First-principles data

## PoO2 [Fm-3m]
DFT-r2SCAN results
mean Bader charge (Po): 2.47 e
mean Bader charge (O): -1.24 e

## RbFePuSe3 [No. 11]
r²SCAN+rVV10 results
mean Bader charge (Rb): 0.81 e
mean Bader charge (Fe): 0.80 e
mean Bader charge (Pu): 1.73 e
mean Bader charge (Se): -1.11 e